DFT results

Task: estimate the r2SCAN result for tin niobate [#146].
Answer: position of the strongest infrared absorption band 641 1/cm, IR intensity of the most intense mode 3215 km/mol, sum of infrared (IR) band intensities 17149 km/mol and highest polar LO phonon frequency 937 1/cm